DFT results

r2SCAN+rVV10 on rescaled rev-vdW-DF2 geometries run on interstitial F atom beneath the Mo(100) surface, least tightly bound of 8 adsorbed F per cell (10.1 per nm²), incorporated at its most favorable site 2.15 to 4.3 Å into the slab, with the others kept on the surface (remark: the same calculation in rev-vdW-DF2 missed its lab check on pure metals) finished: energy with respect to surface-adsorbed F = 5.62 eV